DFT results

Q: What does r²SCAN give for Ge3SiC(010) (space group Cm, monoclinic) (t_film = 3.7 Å)?
A: The mean distance to the nearest neighbour is 2.055 Å, the distance between the film's outermost nuclei is 3.766 Å and the shortest distance between two atoms is 1.805 Å.

Q: What does LAK give for η-Fe5Si3?
A: The density of states within about 0.4 eV of the Fermi level is 0.671 states/eV per atom, the spin polarisation near the Fermi level is -61.41 % and the largest spin moment on one atom is 2.428 μB.
In experiments on it, the ordered moment is 1.55 μB (D8_8 (Mn5Si3 type), for Fe, 0 K, 6g site).

Task: estimate the HSE06 result for substitutional phosphorus on the tellurium site (PTe) in Mg2Cd2S3Te (space group P3m1, trigonal) (on 1 of 4 sublattice sites).
Answer: substitution energy 1.36 eV

Q: What does revTPSS give for neutral hydrogen at an interstitial site (H_i) in tr6-CaSi2 (simulation box of 24 atoms) (remark: doubtful)?
A: The density of states within about 0.4 eV of the Fermi level is 0.244 states/eV per atom.

Q: What does PBEsol give for LuCuCoAs2 (space group F222, orthorhombic)?
A: The density of states within about 0.4 eV of the Fermi level is 0.494 states/eV per atom.

Task: estimate the r²SCAN result for P substituting for N in Hf6NO (space group P-31c) (1 in 4) (remark: doubtful).
Answer: substitution energy 2.51 eV

Q: What does SCAN give for AuCuIn(110) (space group I4mm, tetragonal) (t_film = 9.6 Å) (remark: doubtful)?
A: The density of states within about 0.2 eV of the Fermi level is 0.296 states/eV per atom.

Task: estimate the HSE06 result for BaCu2Sb2(100) (space group P4/nmm, tetragonal) (t_film = 9.3 Å).
Answer: density of states within about 0.2 eV of the Fermi level 0.355 states/eV per atom

Q: What does PBEsol give for a (100) film of SnTe5 (about 11 Å thick, with S for the outermost Te)?
A: The calculated band gap is 0.00 eV.

Task: estimate the OFR2 result for a neutral N vacancy (next to 5 Mo and 1 V) in Ti2VMo5N4 (space group Pmm2) (24-atom cell).
Answer: density of states within about 0.4 eV of the Fermi level 0.580 states/eV per atom

Q: What does r²SCAN+SOC give for substitutional antimony on the silicon site (SbSi) in YSiO (space group R-3m, rhombohedral) (on 1 of 14 sublattice sites) (remark: doubtful: it includes the strain energy of another functional's geometry)?
A: The substitution energy is 1.16 eV.

Task: estimate the r²SCAN+D3(BJ) result for CsK2AsO4(100) (space group I-42m, tetragonal) (t_film = 15.9 Å).
Answer: electron affinity 1.69 eV

Task: estimate the PBEsol result for substitutional iron on the indium site (FeIn) (site 4 of 4) in In6NP5 (space group Pmm2, orthorhombic) (on 1 of 12 sublattice sites) (remark: doubtful).
Answer: substitution energy 1.25 eV

Task: estimate the LDA result for Mg3CuAl3Ge2 (space group P31m, trigonal).
Answer: density of states within about 0.4 eV of the Fermi level 0.273 states/eV per atom

Q: What does PBEsol give for TaCoAl2(110) (space group P4/mmm, tetragonal) (t_film = 10.0 Å)?
A: The density of states within about 0.2 eV of the Fermi level is 0.561 states/eV per atom, the spin polarisation near the Fermi level is -11.26 % and the largest spin moment on one atom is 0.577 μB.

Q: What does HSE06 give for Se substituting for Te (site 1 of 2) in Pd13Te3 (space group Fd-3m) (1 in 6)?
A: The density of states within about 0.4 eV of the Fermi level is 0.442 states/eV per atom.

Task: estimate the r²SCAN+D3(BJ) result for a free-standing 2D crystal of Sb6S4Se2Te3 (space group Cm, monoclinic) (2 ML).
Answer: cleavage energy 0.31 J/m²

Task: estimate the r²SCAN+SOC result for Pt5Cu(110) (space group C2/m, monoclinic) (t_film = 10.7 Å) (remark: doubtful: it includes the strain energy of another functional's geometry).
Answer: surface energy 1.95 J/m²

Task: estimate the PBEsol result for substitutional rhenium on the manganese site (Re_Mn) in VMnAl2 (space group P4/mmm, tetragonal) (on 1 of 8 sublattice sites).
Answer: lattice constant a 2.666 Å, lattice constant c 7.614 Å, mean distance from the doped site to its 12 nearest neighbours 2.650 Å and change in volume per atom 1.050 %

Task: estimate the BEEF-vdW result for the (10-11) surface of Y4Rh2Au (space group R-3m) (4.1 Å film) (remark: doubtful: it includes the strain energy of another functional's geometry).
Answer: surface energy 1.07 J/m²

Task: estimate the PBEsol result for the (101) surface of NbPd (space group P4/mmm) (11.5 Å film).
Answer: surface energy 2.26 J/m²

Q: What does r²SCAN give for Ca2MgPAs(010) (space group Cmc2_1, orthorhombic) (t_film = 7.9 Å)?
A: The surface energy is 0.95 J/m².

Q: What does MS-B86bl give for a (110) thin film of YbIr (around 12 angstroms thick, outermost iridium swapped out for palladium)?
A: The work function is 2.89 eV.

Q: What does HSE06 give for the neutral lanthanum vacancy (VLa) (site 4 of 5) in MgLa12Al3 (space group P4/mmm, tetragonal) (simulation box of 32 atoms)?
A: The density of states within about 0.4 eV of the Fermi level is 1.009 states/eV per atom.